Computed values

[harmonic transition-state theory on RPBE//rev-vdW-DF2] the reaction Mo(NH3)F2* → Mo(NH2)(HF)F* on Mo/N-terminated β-Mo2N(001): log10 k_f(200 °C) in s⁻¹ = 1.7, log10 k_f(300 °C) in s⁻¹ = 3.5, log10 k_f(400 °C) in s⁻¹ = 4.7, lg(k_rev/s⁻¹) at 300 °C = 11.0
[harmonic transition-state theory on r2SCAN+rVV10//rev-vdW-DF2] the reaction HCN* → CH* + N* on Ir(111) (remark: the same calculation in rev-vdW-DF2 missed its lab check on barriers): log10 k_f(200 °C) in s⁻¹ = 4.3, log10 k_f(300 °C) in s⁻¹ = 5.8, log10 k_f(400 °C) in s⁻¹ = 6.9, log10 of the backward rate constant in site⁻¹ s⁻¹ at 300 °C and unit coverages = -2.8, log10 γ at 300 °C, γ = reaction probability per gas-surface collision = 0.0
[harmonic transition-state theory on optB88-vdW//rev-vdW-DF2] reaction RuCp2* + O* → Ru(Cp)* + cyclo[CH(O)CHCHCHCH]* on Ru(10-11) (remark: the same calculation in rev-vdW-DF2 missed its lab check on barriers; the path may rise further; only an estimate, as no saddle converged): log10 of the forward rate constant in s⁻¹ at 200 °C, per site at unit coverages = -0.5, log10 of the forward rate constant in s⁻¹ at 300 °C, per site at unit coverages = 1.7, log10 of the forward rate constant in s⁻¹ at 400 °C, per site at unit coverages = 3.3, log10 of the backward rate constant in site⁻¹ s⁻¹ at 300 °C and unit coverages = -13.6
[harmonic transition-state theory on rev-vdW-DF2] decomposition of surface-bound SiHCl to surface-bound SiCl and hydrogen adatom on Rh(211) (remark: this method missed its lab check on barriers): log10 k_f(200 °C) in s⁻¹ = 11.6, log10 k_f(300 °C) in s⁻¹ = 11.8, log10 k_f(400 °C) in s⁻¹ = 12.0, log10 of the backward rate constant in site⁻¹ s⁻¹ at 300 °C and unit coverages = 0.8